First-principles data

1. YScRhPt intermetallic (space group P4mm), neutral antisite Sc on the Y sublattice, 32-site supercell: r2SCAN meta-GGA average DOS within approximately ±0.4 eV of the Fermi level 0.527 states/eV per atom
2. Sc4Rh7Ge6 (space group Im-3m), Nb substituting for Sc, 1 in 8: HSE06 hybrid DFT substitution energy 1.94 eV
3. La3Si2C2 (space group I4/mmm), (100) surface, 5.7 Å film: vdW-DF3-opt1 surface energy per unit area 1.48 J/m²
4. rhombohedral Sb (space group R-3m), Sc substituting for Sb, 3.12% Sc: MS-B86bl average DOS within approximately ±0.4 eV of the Fermi level 0.244 states/eV per atom
5. ZrTiPt<sub>2</sub>Pd<sub>4</sub> intermetallic (space group P4/mmm): MS-B86bl (remark: doubtful: it includes the strain energy of another functional's geometry) alloy formation enthalpy from the P4/mmm parent compounds ZrPtPd<sub>2</sub> and TiPtPd<sub>2</sub> 6.434 meV per atom
6. SnBr2 (space group Pnma), neutral Br vacancy (2-fold site), 24-atom cell, Sn-rich: BEEF-vdW (remark: doubtful: it includes the strain energy of another functional's geometry) formation enthalpy 1.18 eV
7. aluminum chloride, Zn-for-Al substitution (ZnAl) in a sheet, site fraction 1/8: DFT-LDA net spin magnetisation per cell 1 Bohr magnetons, maximum atom-resolved spin moment 0.111 Bohr magnetons
8. scandium cobalt silicide Sc<sub>2</sub>Co<sub>2</sub>Si (space group C2/c): HSE12s computed bandgap energy 0.00 eV
9. RhPt<sub>3</sub> intermetallic (space group Pm-3m), (1 1 1) surface, 4.5 Å slab: r2SCAN+SOC electron work function 5.56 eV
10. RuPdZnGa (space group F-43m): r2SCAN meta-GGA average DOS within approximately ±0.4 eV of the Fermi level 0.340 states/eV per atom
11. Nb<sub>5</sub>Pt<sub>4</sub>Cu intermetallic (space group P4/mmm): SevenNet-0 (machine-learned potential) (remark: doubtful: it relaxed to a cell whose proportions differ from the given one's by over 8%; without LO-TO splitting) top zone-centre optical mode 172 cm^-1
12. In5P3Sb2 (space group C2), (100) surface, 14.5 Å film: GGA-PBEsol surface energy per unit area 0.71 J/m²
13. lanthanum palladium copper germanide La<sub>2</sub>PdCuGe<sub>2</sub> (space group P-6m2), neutral Ge monovacancy (next to 3 Pd), 24-atom supercell, elemental reference states: optB88-vdW (remark: doubtful: it includes the strain energy of another functional's geometry) formation enthalpy 1.98 eV
14. BaNb6ZnO9 (space group Cm), close pair: HSE06 hybrid DFT (remark: doubtful: it includes the strain energy of another functional's geometry) pair association energy (negative favors association) -0.686 eV
15. scandium platinum copper germanide Sc<sub>3</sub>Pt<sub>3</sub>CuGe<sub>2</sub> (space group P-62m), (10-10) surface, 11.4 Å slab: HSE06 hybrid DFT (remark: doubtful: it includes the strain energy of another functional's geometry) surface energy per unit area 1.86 J/m²
16. Ta7Cr6 (space group R-3m), (10-11) surface, 8.4 Å film: r2SCAN meta-GGA average DOS within approximately ±0.2 eV of the Fermi level 1.026 states/eV per atom
17. MnIrCoAl intermetallic (space group F-43m), neutral Al monovacancy, 32-atom supercell, elemental reference states: DFT-LDA (remark: doubtful: it includes the strain energy of another functional's geometry) formation enthalpy 4.24 eV
18. TaW<sub>6</sub>Mo intermetallic (space group Cmmm): r2SCAN meta-GGA cell parameter a 6.359 angstrom, lattice parameter b 8.996 angstrom, unit cell dimension c 4.497 angstrom
19. In<sub>2</sub>TeSe (space group P-3m1), sheet, layer count 1: PBEsol+D3(BJ) (remark: doubtful) electron affinity χ 4.29 eV
20. K<sub>8</sub>Na<sub>3</sub>Tl<sub>13</sub> intermetallic (space group R-3m), neutral K self-interstitial, 24-site supercell: HSE03 (remark: doubtful: the average over energy may be far from the value at the Fermi level itself, and can even change the other way) average DOS within approximately ±0.4 eV of the Fermi level 0.291 states/eV per atom
21. zirconium gallium carbide Zr<sub>10</sub>Ga<sub>6</sub>C (space group P-31m), neutral Zr monovacancy (site 1 of 3), 34-site supercell: r2SCAN meta-GGA average DOS within approximately ±0.4 eV of the Fermi level 0.783 states/eV per atom
22. Al<sub>3</sub>AsSb<sub>2</sub> (space group P6<sub>3</sub>mc), neutral Al monovacancy (next to 3 As and 1 Sb), 48-atom supercell, elemental reference states: GGA-PBEsol (remark: doubtful) formation enthalpy 2.97 eV
23. Zr2TiS3Se3, Sn substituting for Zr (next to 3 S and 3 Se) in a sheet, 1 in 6: HSE06 hybrid DFT VBM depth below vacuum 6.36 eV
24. TiPd intermetallic, (010) film, roughly 11 angstroms thick, using the ordered phase's crystallographic axes, outermost palladium atoms replaced by platinum: GGA-PBEsol computed bandgap energy 0.00 eV
25. BaSr4Au2O8 (space group I4/mmm): PBEsol+D3(BJ) conduction-band effective mass 0.53 m₀
26. TiV2Mn (space group Immm), (100) surface, 7.3 Å film: r2SCAN meta-GGA (remark: doubtful) average DOS within approximately ±0.2 eV of the Fermi level 0.964 states/eV per atom, spin polarization P close to the Fermi level 18.00 %, maximum atom-resolved spin moment 3.979 Bohr magnetons
27. HfZr<sub>4</sub>C<sub>2</sub>N<sub>3</sub> (space group I4mm), Ti atom occupying a Zr lattice site (site 3 of 4), 1 of 20 replaced: BEEF-vdW (remark: doubtful: it includes the strain energy of another functional's geometry) substitution energy 0.33 eV
28. Y<sub>4</sub>P<sub>4</sub>Te<sub>3</sub>Se (space group Cm): r2SCAN meta-GGA enthalpy of formation -1.35 eV/atom
29. Ti<sub>5</sub>Pd intermetallic (space group Cmmm), (1 0 0) surface, 6.6 Å slab: r2SCAN+SOC electron work function 4.25 eV
30. Ti<sub>5</sub>In<sub>4</sub> intermetallic (space group I4/mmm), (1 1 0) surface, 14.3 Å slab: HSE06 hybrid DFT electron work function 4.54 eV
31. lanthanum ruthenium rhodium arsenide LaRuRhAs<sub>2</sub> (space group I-4m2): r2SCAN meta-GGA cell parameter a 4.077 angstrom, unit cell dimension c 11.62 angstrom
32. Cu<sub>2</sub>CdGeSe<sub>2</sub>Te<sub>2</sub> (space group C2): r2SCAN+rVV10 computed highest occupied to lowest unoccupied eigenvalue gap 0.184 eV